{"compound": "orthorhombic CsPbBr3", "space_group": "Pnma", "system": "+0.8% uniaxial strain along [001]", "method": "r²SCAN", "largest Br–ligand distance in the first coordination shell [Å]": 3.251, "average lateral strain [%]": -0.218}
{"compound": "GeClBr", "space_group": "C2/m", "system": "at 4 GPa", "method": "r2SCAN+rVV10", "largest Br–ligand distance in the first coordination shell [Å]": 3.050, "relative volume variation [%]": -15.80}
{"compound": "Be₂KCsBr₆", "space_group": "Cm", "system": "-1.5% equibiaxial strain in (100)", "method": "r²SCAN", "largest Br–ligand distance in the first coordination shell [Å]": 2.277, "(100) out-of-plane strain [%]": 1.020}
{"compound": "InLiNa₂Br₂Cl₄", "space_group": "P1", "method": "r²SCAN", "largest Br–ligand distance in the first coordination shell [Å]": 3.069}
{"compound": "PbCs₂BrI₃", "space_group": "Immm", "system": "+0.8% equibiaxial strain in (001)", "method": "r²SCAN", "largest Br–ligand distance in the first coordination shell [Å]": 2.991, "(001) out-of-plane strain [%]": -0.350}
{"compound": "SnBr₂I₂", "space_group": "C2/c", "system": "4.5 GPa", "method": "r2SCAN+D3(BJ)", "largest Br–ligand distance in the first coordination shell [Å]": 2.462, "relative volume variation [%]": -22.87}
{"compound": "Ca2PbBr6", "space_group": "C2/m", "system": "+1.2% biaxial strain in the (001) plane", "method": "r2SCAN+D3(BJ)", "largest Br–ligand distance in the first coordination shell [Å]": 3.041, "(001) out-of-plane strain [%]": -0.981}
{"compound": "K₂CsBr₃", "space_group": "Immm", "system": "4 GPa", "method": "r²SCAN", "largest Br–ligand distance in the first coordination shell [Å]": 3.406, "relative volume variation [%]": -16.65}
{"compound": "Ba₂CN₂Br₂", "space_group": "C2/m", "system": "-0.5% equibiaxial strain in (001)", "method": "r²SCAN", "largest Br–ligand distance in the first coordination shell [Å]": 4.023, "(001) out-of-plane strain [%]": 0.802}
{"compound": "InTl₂KBr₄", "space_group": "P2/m", "system": "-2.4% equibiaxial strain in (100)", "method": "r²SCAN", "largest Br–ligand distance in the first coordination shell [Å]": 3.346, "(100) out-of-plane strain [%]": 3.391}
{"compound": "InKCs₂Br₄", "space_group": "P2/m", "system": "4.5 GPa", "method": "r²SCAN", "largest Br–ligand distance in the first coordination shell [Å]": 3.432, "relative volume variation [%]": -18.30}
{"compound": "ordered Rb₀.₅Li₀.₅Br", "space_group": "Immm", "system": "6 GPa", "method": "r²SCAN", "largest Br–ligand distance in the first coordination shell [Å]": 2.405, "relative volume variation [%]": -19.28}